Simulation summary

| compound | space group | system | method | remark | result |
|---|---|---|---|---|---|
| Al2ZrO5 | #63 | +2% biaxial strain in the (001) plane | rigid-ion Morse (force field) | - | energy relative to the unstrained cell 9.227 meV/atom; mean in-plane stress, positive in tension 6.397 GPa |
| Cd5HgS2Se4 | #156 | +2.4% biaxial strain in the (0001) plane | DFT (PBE) | - | energy relative to the unstrained cell 7.863 meV/atom; mean in-plane stress, positive in tension 1.797 GPa |
| In3As2Sb | #1 | +2.25% biaxial strain in the (010) plane | DFT (r2SCAN) | - | energy relative to the unstrained cell 9.773 meV/atom; mean in-plane stress, positive in tension 2.237 GPa |
| L10 NiFe | - | +3% biaxial strain in the (110) plane, other dimensions held | DFT (PBEsol) | doubtful | energy relative to the unstrained cell 25.30 meV/atom |